Co3Rh4Cd (P4/mmm, No. 123) was studied in r²SCAN, where its magnetization M equals 1.32 μ_B/atom. SrGe(BO3)2 (P21/c, No. 14) was studied in r²SCAN, where its calculated energy band gap equals 4.92 eV. V4C3 (C2/c, No. 15) was studied in r²SCAN, where its magnetization M equals 0.00 μ_B/atom. Within r2SCAN+U, CsNiFeF6 (Imma, No. 74) is found to have a magnetization M of 0.33 μ_B/atom. NbReO4Cl4 (Cm, No. 8) was studied in r2SCAN+rVV10, where its crystallographic density D_x equals 3.96 g cm⁻³, its formation energy with respect to competing phases equals -9 meV/atom and its cohesive energy of the solid equals 4.87 eV/atom. Within HSE, CsLiHgCl4 (Ama2, No. 40) is found to have a calculated energy band gap of 4.48 eV. Within r2SCAN+U, Li2Mn3F12 (P-1, No. 2) is found to have a crystallographic density D_x of 3.34 g cm⁻³ and a formation energy with respect to competing phases of 47 meV/atom. Mn2Ni6H (P-3m1) was studied in r²SCAN, where its ΔE_f equals -0.15 eV/atom. Within r2SCAN+rVV10, HgTlSi7As (P3m1, No. 156) is found to have a shear modulus μ of 25 GPa and a Young's modulus of 64 GPa. Within r2SCAN+U+V, Cr2F5 (C2/c, No. 15) (element: Cr) is found to have a mean U_LR (r2SCAN) of 5.76 eV and an average metal–ligand intersite Hubbard V from linear response (r2SCAN) of 1.40 eV. Cs2KBiBr6 (P-1) was studied in r2SCAN+rVV10, where its mean atomic volume equals 39.7 Å^3/atom. CoCr2O7 (R-3c, No. 167) was studied in r2SCAN+U (remark: the magnetic order is undecided), where its highest magnetic moment on any atom equals 2.58 μ_B, its saturation magnetization equals 0.00 T and its E(lowest non-FM order) − E(FM) equals 0.0 meV per magnetic atom. MoOCl (P21/m, No. 11) was studied in r2SCAN+rVV10, where its calculated min. direct gap equals 1.62 eV. Cs4EuBeTe4 (I222) was studied in GGA-PBE, where its mean atomic volume equals 46.8 Å^3/atom. TcMnB (P6222, No. 180) was studied in r²SCAN, where its ΔE_f equals -0.36 eV/atom. YSc2UO6 (Pmc21) was studied in r2SCAN+U, where its crystallographic density D_x equals 6.72 g cm⁻³ and its formation energy with respect to competing phases equals 35 meV/atom.